## hcp Ru(0001) / B20 RhSi(001) junction, listed from the bottom up, matched at 14:4 surface cells, strained by up to 0.5%, each crystal's close-packed rows turned from the last one's by 9°
DFT-r2SCAN results
remark: an idealized interface
d$_{⊥}$ between lower Ru and upper RhSi: 2.29 Å
shortest Ru–Si bond across the interface of lower Ru and upper RhSi: 2.29 Å
shortest Ru–Rh bond across the interface of lower Ru and upper RhSi: 2.71 Å